[DFT-PBE] LaCo4Zn (P-6m2): magnetic moment = 0.75 μ_B/atom
[DFT-PBE] Ru2CoSn (Fm-3m), (110) slab, 4.3 Å slab: magnetic moment = 0.64 μ_B/atom
[DFT-r2SCAN] HfVS4 (C2/m), ultrathin sheet, 1 layer thick: magnetic moment = 0.17 μ_B/atom
[optB88-vdW] NiClI (R3m), sheet, 1 layer: magnetic moment = 0.67 μ_B/atom